| compound | symmetry | theory | remark | result |
|---|---|---|---|---|
| Au$_2$RbCs$_3$P$_2$ | Pm | PBEsol | - | hole effective mass (harmonic mean over directions) 0.905 m0; Hill-averaged shear modulus G$_H$ 6.93 GPa; Young's modulus (Voigt–Reuss–Hill average) 18.61 GPa; ν (Hill average) 0.342; polycrystalline longitudinal sound velocity 2.196 km s⁻¹ |
| GaB$_3$N$_2$P$_2$ | Imm2 | r²SCAN+D3(BJ) | - | hole effective mass (harmonic mean over directions) 1.349 m0 |
| SnMg$_2$GeO$_6$ | C2/m | r²SCAN | doubtful | hole effective mass (harmonic mean over directions) 1.968 m0 |
| ordered SrS$_{0.25}$Se$_{0.75}$ | Pmmm | PBEsol | - | hole effective mass (harmonic mean over directions) 0.426 m0; Hill-averaged shear modulus G$_H$ 30.46 GPa; Young's modulus (Voigt–Reuss–Hill average) 75.20 GPa; ν (Hill average) 0.234; polycrystalline longitudinal sound velocity 4.446 km s⁻¹ |